Formula  System  Functional  Remark  Shortest Ti-Al distance (adsorbate Ti, surface Al) [Å]  Shortest Cl-Al distance (adsorbate Cl, surface Al) [Å]  Longest intra-adsorbate Ti-C bond length [Å]  d_C–C of the adsorbed species [Å]  Longest intra-adsorbate Ti-Cl bond length [Å]
TiCpCl3 adsorbed on Al-terminated γ-TiAl(110) precovered with 6.6 H per nm²  lateral cell area: 1.37 nm²  rev-vdW-DF2  the layer rearranges into a lower form than its reference  2.88  2.27  2.42  1.42  2.66